Calculated properties

Within r2SCAN+rVV10, a C atom (bonded to 3 H and Al; one of 2 alike) of intact adsorbed AlHMe2 on amorphous HfO2 with 6.7 OH per nm² (coverage 0.84 per nm²) (remark: one small patch, and a learned potential made the glass) is found to have a C-H bond length (min) of 1.09 Å, a longest C–H bond length of 1.10 Å, a d(C–Al) of 1.97 Å and a height along the surface normal, measured from the adsorbate-free slab's topmost heavy atom of 0.3 Å.

A C atom (bonded to 2 H, C and Zn) of intact adsorbed ZnEt2 on clean (010) face of orthorhombic NiSi (Pnma, shortest axis b) (adsorbate coverage of 0.44 per nm²) was studied in r2SCAN+rVV10 (remark: the thin slab distorts; the surface is metastable, as it has a lower form; at best metastable, as a reacted form is lower), where its C-H bond length (min) equals 1.09 Å, its longest C–H bond length equals 1.10 Å, its length of the C–C bond equals 1.52 Å, its d(C–Zn) equals 2.00 Å and its height along the surface normal, measured from the adsorbate-free slab's topmost heavy atom equals 2.9 Å.